Calculated properties

Compound	Symmetry	Functional	Result	observed
CaZnPCl	P63mc	r²SCAN+rVV10	lowest optical vibration at Γ 41 cm⁻¹; highest vibration at Γ, with the longitudinal shift 372 cm⁻¹; mean frequency of the polar vibrations 199 cm⁻¹	-
4Hb-tantalum disulphide	P63/mmc	r²SCAN+rVV10	formation energy -1.20 eV/atom	TaS2 (phase not stated): formation enthalpy = -354 kJ/mol (298.15 K)